First-principles data

- Cu4IrNiAl6 (space group P4mm, #99): r²SCAN+rVV10 energy of formation -0.42 eV per atom
- BaAgPSe4 (space group I-4): r²SCAN (remark: doubtful: it relaxed to a cell whose proportions differ from the given one's by over 8%) energy of formation -0.76 eV per atom
- Mg3ScTe4 (space group Cmmm, #65): r²SCAN energy of formation -1.02 eV per atom
- Cu4In3 (space group I4/mmm, #139): MACE-MPA-0 (machine-learned potential) energy of formation 0.08 eV per atom
- CdZn3O4 (space group Cm, #8): SevenNet-0+D3(BJ) (machine-learned potential) energy of formation -1.34 eV per atom
- Au2MgSiSeTe3 (space group P1, #1): PET-MAD-S 1.6 (machine-learned potential) energy of formation -0.29 eV per atom
- Y2Mn3NiSi4 (space group P-4m2): PBEsol energy of formation -0.73 eV per atom
- BaSe2S (space group P-421m, #113): PBEsol energy of formation -1.07 eV per atom